First-principles data

Formula & Symmetry & System & Theory & Remark & Result \\
\hline
germanium (Ge) & Fd-3m, no. 227 & interstitial Ni at the (111) extrinsic stacking fault, charge 0 & PBEsol on rescaled r2SCAN geometries (VASP) & not checked against measurements & energy of segregation to the preferred site within or next to the fault (negative when segregation is favored) -0.159 eV \\
Sn substituting for one Si atom at a depth of 2.7 Å in Si-terminated IrSi(011) & - & axes b < a < c & BEEF-vdW on rescaled rev-vdW-DF2 geometries & the same calculation in rev-vdW-DF2 missed its lab check on pure metals; reference state: a whole plane shifted sideways, so it may depend on the slab's size & ΔE_seg (this site minus the equivalent site at 4.5 Å depth) -0.12 eV \\
silicon carbide (SiC) & P63mc, no. 186 & C substituting for Si at the (0001) stacking fault, (4,1) in Zhdanov notation,, 4H polytype, Zhdanov numbers counted towards the Si face, charge 0 & HSE06 on r2SCAN geometries (VASP) & not checked against measurements & stacking-fault segregation energy (site closest to the fault plane, bulk k-site reference, negative if favorable) 0.018 eV; E_seg at the lowest-energy site near the fault (referenced to the cubic site in the bulk, negative means bound) -0.012 eV \\
Ru & P63/mmc & Nb on Ru's site at the top of the slip by 1/3[1-100] on (0001) & RPBE on r2SCAN geometries & not checked against measurements & segregation energy at the site closest to the fault plane (negative = bound) -0.312 eV \\
AlAs & F-43m & C on As's site at the antiphase boundary on (110), after sliding sideways from the ideal structure, charge -1 & HSE06 on r2SCAN geometries & not checked against measurements; the reference site may not be converged & segregation energy at the site closest to the fault plane (negative = bound) 0.329 eV; minimum segregation energy among sites near the fault, negative if attractive -0.141 eV \\
cadmium sulfide (CdS) & P63mc, no. 186 & phosphorus on a sulfur site at an I2-type (0001) stacking fault, charge -1 & DFT-r2SCAN & not checked against measurements & dopant segregation energy at the site closest to the fault plane, taken from the side of the polar fault with the lower dopant energy, negative values meaning segregation is favored 0.023 eV; dopant segregation energy at the most favorable site near the fault, taken from the side of the polar fault with the lower dopant energy, negative values meaning segregation is favored -0.004 eV \\
indium nitride (InN) & P63mc, no. 186 & interstitially incorporated hydrogen at the (10-10)-plane IDB* between inversion domains, charge +1 & PBEsol on r2SCAN geometries & not checked against measurements & E_seg at the most favorable fault site, negative for attraction to the fault -0.453 eV \\
silver (Ag) & Fm-3m, no. 225 & Cr_Ag at the (111) intrinsic stacking fault & DFT-r2SCAN & not checked against measurements & segregation energy at the site closest to the fault plane (negative = bound) 0.007 eV; minimum segregation energy among sites near the fault, negative if attractive 0.001 eV \\